Simulation summary

Crystal & Space group & Functional & Remark & Result \\
\hline
K4U3TiO12 & I4/mmm & r2SCAN+U & - & abs(CQ) for Ti 31.7 MHz; position of the highest-frequency peak in the titanium NQR spectrum 6.80 MHz \\
Sc2Co3Pt & R-3m & r²SCAN & metallic, and in good metals electrons carry most of the heat & Pugh ratio (K/G) 2.19; P-wave velocity VP 5.29 km/s; vt 2.82 km/s; vm 3.15 km/s; TD 383 K; amorphous limit of the lattice thermal conductivity 1.0 W m-1 K-1 \\
Cs3Au2I7 & I4/mmm & r2SCAN+rVV10 & - & 5d-projected local density of states at the Fermi level per eV per gold atom 0.21; 5p-projected local density of states at the Fermi level per eV per iodine atom 0.17 \\
Ba2InN & Cmcm & r2SCAN+rVV10 & - & CIE 1976 lightness 72; CIELAB red-green coordinate a* -1; yellowness (b*) 2; CIELAB chroma 2 \\